Simulation summary

Compound & System & Theory & Remark & Hydrogen binding energy relative to the interstitial 5.7 Å inside amorphous Si$_{3}$N$_{4}$, with the Fermi level at the Al$_{0.25}$Ga$_{0.75}$N valence band maximum (positive if bound) [eV] \\
\hline
a Si dangling bond (backed by three N) with added H near the interface of Si3N4 on the polar faces of Al0.25Ga0.75N & 5.1 Å into the amorphous Si3N4 from interface 2, the N face, (000-1), of Al0.25Ga0.75N against Si3N4 & HSE06 & one site in one model; a lower structure may be missing; a form with H as a separate proton is probably lower; not checked against measurements & -2.43 \\